Simulation summary

| Crystal | Symmetry | Case | Method | Remark | Highest stable charge [e] | Lowest stable charge [e] |
|---|---|---|---|---|---|---|
| InAl3As4 | P-43m | Sr on the Al site, alloy with ordered site occupancies | r²SCAN with HSE06 band edges | a further charge may be stable; this method missed its lab check | 0.00 | -1 |